Simulation summary

AgCuCa$_{10}$ [I4/mmm] was studied in BLYP (remark: doubtful: it includes the strain energy of another functional's geometry), where its E$_{form}$ equals -0.1 eV/atom.

Within DFT-LDA, InCu$_{2}$Ag [Ama2] (remark: doubtful: it includes the strain energy of another functional's geometry) is found to have an E$_{form}$ of 0.0 eV/atom.

Zr$_{2}$HfCN$_{2}$ [Immm] was studied in optB88-vdW, where its E$_{form}$ equals -1.7 eV/atom.

TiNbC2 [P-6m2] was studied in r2SCAN meta-GGA (remark: doubtful: it includes the strain energy of another functional's geometry), where its E$_{form}$ equals -0.7 eV/atom.

Within GGA-PBEsol, NbAlSr$_{2}$O$_{6}$ [I4/m] is found to have an E$_{form}$ of -3.1 eV/atom.

Within rev-vdW-DF2, Hf8In [I4/mmm] (remark: doubtful: it includes the strain energy of another functional's geometry) is found to have an E$_{form}$ of -0.1 eV/atom.

Within MS-B86bl, Al$_{9}$ScZr$_{2}$ [P$\bar{3}$m1] is found to have an E$_{form}$ of -0.5 eV/atom.

Within r²SCAN+rVV10, WTe2O8 [P-3m1] is found to have an E$_{form}$ of -1.2 eV/atom.